DFT results

r2SCAN gives BaCr2O4 (Pmmn) a density of 5.40 g/cm³, an energy above competing phases of -61 meV/atom and a cohesive energy of 5.53 eV/atom. When BaCr2O4 (orthorhombic) is measured, the density is 4.9 g/cm³. r2SCAN gives Th4Ru7Ge6 (Im-3m) a density of 11.13 g/cm³, an energy above competing phases of -19 meV/atom, a cohesive energy of 6.09 eV/atom and a states at Fermi level of 0.61 per eV per atom. r2SCAN gives Hf2In5 (P4/mbm) a density of 9.50 g/cm³, an energy above competing phases of -53 meV/atom, a cohesive energy of 3.78 eV/atom and a states at Fermi level of 0.46 per eV per atom. HSEsol predicts that Pb11MgSn4Te16 (Cm) has a density of 7.72 g/cm³ and an energy above competing phases of 12 meV/atom. r2SCAN predicts that trirutile-type MgTa2O6 has a density of 7.81 g/cm³ and a cohesive energy of 6.99 eV/atom. r2SCAN+rVV10 predicts that trirutile Cr2WO6 has a density of 6.90 g/cm³, an energy above competing phases of -24 meV/atom and a cohesive energy of 6.11 eV/atom. When it is measured, the density is 6680 kg/m³, or 6.68 g/cm³. r2SCAN predicts that TmPdGa (Pnma) has a density of 10.15 g/cm³, an energy above competing phases of -41 meV/atom and a states at Fermi level of 0.51 per eV per atom. r2SCAN gives TlTaS3 (Pnma) a density of 6.74 g/cm³, an energy above competing phases of -27 meV/atom and a cohesive energy of 4.72 eV/atom. r2SCAN gives Pd8InAl2 (C2/m) a density of 10.21 g/cm³, an energy above competing phases of 29 meV/atom, a cohesive energy of 4.47 eV/atom and a states at Fermi level of 0.35 per eV per atom. r2SCAN+rVV10 predicts that rock-salt HfN (spin-paired calculation) has a density of 13.89 g/cm³, a cohesive energy of 7.71 eV/atom and a states at Fermi level of 0.295 per eV per atom. In experiments on HfN (Fm-3m), the density is 13.8 g/cm³. In experiments on HfN (NaCl type, Fm-3m), the cohesive energy is 8.03 eV per atom. r2SCAN predicts that LaCoGeN (P4/nmm) has a density of 6.49 g/cm³, an energy above competing phases of 347 meV/atom, a cohesive energy of 4.85 eV/atom and a states at Fermi level of 0.47 per eV per atom. r2SCAN+rVV10 gives Sc2MoO6 (P42/mnm) a density of 4.49 g/cm³, an energy above competing phases of 22 meV/atom and a cohesive energy of 6.60 eV/atom. r2SCAN predicts that Ta54N (P4/mmm) (no spin) has a density of 16.56 g/cm³, a cohesive energy of 7.95 eV/atom and a states at Fermi level of 1.139 per eV per atom. r2SCAN predicts that PtSi15C16 (I-42m) has a density of 3.98 g/cm³, an energy above competing phases of 169 meV/atom and a cohesive energy of 6.31 eV/atom. r2SCAN predicts that Pt11AlGe24 (P2/m) has a density of 10.16 g/cm³, an energy above competing phases of 64 meV/atom, a cohesive energy of 4.70 eV/atom and a states at Fermi level of 0.30 per eV per atom. r2SCAN+rVV10 predicts that Sn2AsTe4 (C2/m) has a density of 6.28 g/cm³, an energy above competing phases of 70 meV/atom, a cohesive energy of 2.96 eV/atom and a states at Fermi level of 0.34 per eV per atom. r2SCAN+rVV10 predicts that Tl2CdSiTe4 (I-42m) has a density of 6.99 g/cm³, an energy above competing phases of -20 meV/atom and a cohesive energy of 2.96 eV/atom. In experiments on Tl2CdSiTe4 (I-42m), the density is 7.075 g/cm³ (tetragonal, X-ray density). r2SCAN predicts that MnFeB3 (Cmcm) has a density of 6.04 g/cm³, an energy above competing phases of 29 meV/atom, a cohesive energy of 5.57 eV/atom and a states at Fermi level of 0.25 per eV per atom. r2SCAN+U gives CdCo7B16O32 (C2) a density of 4.46 g/cm³ and an energy above competing phases of 56 meV/atom. r2SCAN+rVV10 predicts that BaHg3Bi2 (C2/m) has a density of 10.33 g/cm³, an energy above competing phases of 26 meV/atom, a cohesive energy of 1.96 eV/atom and a states at Fermi level of 0.32 per eV per atom. r2SCAN predicts that FeCo4Ga (P3m1) has a density of 8.76 g/cm³, an energy above competing phases of 32 meV/atom, a cohesive energy of 4.52 eV/atom and a states at Fermi level of 0.68 per eV per atom. r2SCAN predicts that CePt2B (P6_222) has a density of 12.99 g/cm³, an energy above competing phases of -10 meV/atom, a cohesive energy of 6.37 eV/atom and a states at Fermi level of 0.36 per eV per atom. r2SCAN gives Mn2Ge (P6_3/mmc) a density of 6.83 g/cm³, an energy above competing phases of 41 meV/atom, a cohesive energy of 3.59 eV/atom and a states at Fermi level of 0.52 per eV per atom. r2SCAN+rVV10 predicts that La4CoBi2 (I4/mmm) has a density of 7.73 g/cm³, an energy above competing phases of 17 meV/atom, a cohesive energy of 4.62 eV/atom and a states at Fermi level of 0.74 per eV per atom.